First-principles data

Formula, Space group, Case, Method, Remark, Result
wurtzite AlN, "P6₃mc, no. 186", "Ca_Al-C_N associate, charge +1, spin 1/2, about Cs symmetry, nucleus: Al with 4 N at 1.86 to 1.94 Å, 1.94 Å from the atom with the most spin", DD-PBE0 on HSE06 geometries, this charge is never the stable one, ²⁷Al CQ 9.36 MHz; Voronoi atomic spin population ρ -0.002 electrons
m-HfO₂, -, "Bi_Hf, charge 0, spin 1/2, about C1 symmetry, nucleus: O with 2 Hf at 2.03 to 2.11 Å and 1 Bi at 2.13 Å, 2.13 Å from the atom with the most spin", HSE06 hybrid DFT, this charge is never the stable one, ¹⁷O A-tensor eigenvalue of smallest magnitude -29.5 MHz; intermediate-magnitude principal value of the ¹⁷O hyperfine tensor -29.7 MHz; principal component of A(¹⁷O) with the largest absolute value -85.1 MHz; core-polarization contribution to the ¹⁷O isotropic hyperfine coupling constant 15.1 MHz
"amorphous mixed oxide of indium, gallium and zinc in the atomic proportions 2:3:1", -, "O atom (bonded to 1 Ga and 2 Zn at 1.83 to 1.93 Å), pristine structure from quench run 4", r2SCAN with semicore states, such values missed their lab check; a learned potential made the glass, ¹⁷O C_Q 5.34 MHz
bond cleavage in CH₃CH₂I* yielding CH₂CH₂I* and H* on the (110) facet of Mo after preadsorption of 2.3 C5H4Et per nm², -, A = 1.75 nm², RPBE//rev-vdW-DF2, "the path may rise further; only an estimate, as no saddle converged; a reactant or product has no intact minimum; further bonds break past the saddle; the reactant is unbound in this method, so this means little", "intrinsic activation energy of the surface step, from the adsorbed reactant 0.53 eV"
O vacancy close to the Si(001)/HfSiO₄ interface, -, "defect 2.7 Å deep in amorphous HfSiO₄ from its interface (no. 1) with the top surface of (001)-oriented Si, at a site with bonds to 2 Hf and 1 Si", HISS, one site in one model; includes a wider rearrangement of the stack; not converged with the cell's size; a lower structure may be missing; the same calculation in HSE06 missed its lab check, U_eff = E(q+1) + E(q−1) − 2E(q) at q = +1 -0.50 eV
CH₃OH* → CH₂OH* + H* on acac-precovered Ir(211) (1.6 acac/nm²), -, "1.82 nm² cell, acac: acetylacetonate", optB88-vdW//rev-vdW-DF2, "the same calculation in rev-vdW-DF2 missed its lab check on clean surfaces' barriers; the layer has a lower arrangement that the search missed; the layer rearranges into a higher form than its reference, and a lower one may exist; the search may have missed a lower arrangement of the layer", "intrinsic activation energy of the surface step, from the adsorbed reactant 0.71 eV; reverse barrier referenced to the products adsorbed separately 1.17 eV"
wurtzite AlN with Zn on 4.17% of the cation sites and Sn on 4.17% of the cation sites, -, "stress-free, one quasi-random Al44Zn2Sn2N48 cell, uniform polarization reversal through the layered hexagonal structure", HSE06 on r2SCAN+rVV10 geometries, not checked against measurements, ΔEsw (switching barrier) 247.0 meV per formula unit
MgZnO₂, "Pmc2₁, no. 26", "In_Mg, alloy with an ordered atomic arrangement", r2SCAN meta-GGA, -, unpaired-spin count for q = +1 0.0; unpaired-spin count for q = 0 1
the gas-phase ligand exchange Mo(CH2CHCH2)4 + Al(CH3)3 → Mo(CH2CHCH2)3(CH3) + Al(CH2CHCH2)(CH3)2, -, -, transition-state theory with Eckart tunneling on PBE0-D3(BJ)//ωB97X-D3(BJ), "not checked against measurements; part of the path wasn't followed, so the barrier may be higher", log10 of the high-pressure-limit rate constant (cm³ molecule⁻¹ s⁻¹) at 100 °C -25.2; log10 of the high-pressure-limit rate constant (cm³ molecule⁻¹ s⁻¹) at 200 °C -22.9; log10 of the high-pressure-limit rate constant (cm³ molecule⁻¹ s⁻¹) at 300 °C -21.4; log10 of the high-pressure-limit rate constant (cm³ molecule⁻¹ s⁻¹) at 400 °C -20.3
TaN, "P6̄m2, no. 187", Mnᵢ migration, r2SCAN meta-GGA, not checked against measurements, "in-plane migration barrier, (001) plane 3.64 eV; upper-bound activation energy for migration in three dimensions 3.69 eV; highest saddle-point energy along the Mn diffusion path relative to bulk Mn 11.77 eV"
BAs (F-43m) with Mg on 1.56% of the B sites (5.7×10²⁰ cm⁻³), -, "periodic array of neutral dopants, at the undoped r2SCAN lattice, no spin-orbit coupling", TASK on r2SCAN geometries, not checked against measurements, "Fermi level position below the VBM in a rigid-band model of the undoped host with the same number of holes 0.285 eV; DOS at the Fermi level in the rigid-band approximation (undoped host, same hole density) 3.1e+21 per eV per cm³"
Pr-doped antipolar orthorhombic Pbca Hf₀.₅Zr₀.₅O₂ with 6.25% Pr on the cation sites and 1.56% charge-compensating O vacancies on the O sites, -, "zero stress, one Hf₁₅Zr₁₅Pr₂O₆₃ special quasirandom structure (SQS)", DFT-LDA, not checked against measurements, E − E_Pca2_1 -10.1 meV per formula unit
(101̄0) surface of GaN with one NH₂ group bound to each outermost gallium atom and one hydrogen atom to each outermost nitrogen atom, -, "Cl atom (bonded to Hf; one of 2 alike) of intact adsorbed HfCl4, surface coverage 1.01 nm⁻²", r2SCAN ΔSCF on r2SCAN+rVV10 geometries, "its lab check passed, but had no case like this", "Cl 2p3/2 core-level binding energy (CLBE, from the surface's pre-adsorption vacuum level, aligned to one measured peak) 202.50 eV"
H₃O⁺-mediated Si–C bond hydrolysis in Si(OH)₃–CH₃ (low-k SiCOH cluster model) in aqueous solution, -, "no additional explicit waters, 1 M etchant, direct pathway without adduct formation", ωB97M-V/SMD//B3LYP-D4, "this method missed its lab check; with so few waters the separated reactants lie too high, so the etchant seems too reactive", "G_rel of the first TS (H transfer) at 25 °C, referenced to the free reactants 123.2 kJ mol⁻¹; ΔG(INT) vs. separated reactants (bond intact, 25 °C) 100.7 kJ mol⁻¹; Gibbs energy of the second transition state relative to the separated reactants (Si-O forms and Si-C breaks, 25 °C) 114.6 kJ/mol; relative Gibbs energy of the post-reaction complex (25 °C, separated reactants as zero) -39.0 kJ mol⁻¹"
CH₃-covered Al-terminated Ni₂Al₃(101̄1), -, A = 1.21 nm², optB88-vdW//rev-vdW-DF2, not checked against measurements, "ΔE_ads per adsorbate (mean, 10.8 nm^-2, negative = exothermic) -1.93 eV"
amorphous ternary oxide containing indium and zinc in a mole ratio of 2 to 1, -, "In atom (neighbours O at 2.10, 2.12, 2.15, 2.29 and 2.58 Å; H at 1.99 Å; nearest metal In at 3.25 Å; 1.99 Å from the defect) at interstitial H (charge -1; as H on metal; nearest metals In at 2.0 Å, In at 2.1 Å, In at 2.8 Å, In at 3.0 Å and Zn at 3.0 Å)", r2SCAN meta-GGA, "not checked against measurements; a learned potential made the glass; usually not the lowest form at this charge; includes a lasting rearrangement of the glass; without the cell's charged background, about 0.2 eV higher per unit of positive charge; with the core hole its sign may differ", "In 1s binding energy shift without final-state effects, relative to the In average in the defect-free film 0.16 eV; initial-state In 1s core-level shift (CLS) from the same atom's binding energy in the pristine structure 0.23 eV"